With EV93, we obtain for PbCd4S3Se2 in C2/m a computed smallest direct gap of 1.464 eV.
With PET-OMAD-S (machine-learned potential), we obtain for AlGa5P4Sb2 in P3m1, No. 156 an average volume per atom of 22.7 Å3/atom.
Calculations on Sc2Te2Se in Immm, No. 71 with MACE-MPA-0 (machine-learned potential) yield a formation energy per atom of -1.36 eV/atom.
With HSE, we obtain for TiCaN2O8 in C2/m, No. 12 a computed smallest direct gap of 3.336 eV.